Simulation summary

## FeInLa₂O₆ (R3̄, no. 148)
LDA (VWN) results
remark: not the ground state
total magnetic moment per atom: 0.50 Bohr magnetons per atom

## Bi2RuAlO6 (R-3)
DFT (LDA) results
total magnetic moment per atom: 0.10 Bohr magnetons per atom

## Bi₂CoO₆ (P3̄1m, no. 162)
hybrid DFT (HSE06) results
total magnetic moment per atom: 0.33 Bohr magnetons per atom

## Mn3BiI3 (Pm)
DFT (r2SCAN) results
remark: not the ground state; doubtful: it relaxed to a cell whose proportions differ from the given one's by over 8%
total magnetic moment per atom: 2.14 Bohr magnetons per atom